Computed values

r2SCAN shifted to the HSE06 gap gives Ca3MnN3 (space group P6_3/m) a calculated optical absorption onset relative to Eg of 0.26 eV, an energy at which direct absorption first reaches 10 per micrometre of 2.06 eV, a direct-transition absorption coefficient α(589 nm) of 11 per μm and a theoretical maximum power conversion efficiency of a 0.5 μm thick solar cell from direct absorption of 21.6 %.
r2SCAN shifted to the HSE06 gap + spin-orbit coupling gives La2O2Po (space group I4/mmm) a calculated optical absorption onset relative to Eg of 0.17 eV, an energy at which direct absorption first reaches 10 per micrometre of 2.53 eV, a direct-transition absorption coefficient α(589 nm) of 4.1 per μm and a theoretical maximum power conversion efficiency of a 0.5 μm thick solar cell from direct absorption of 21.4 %.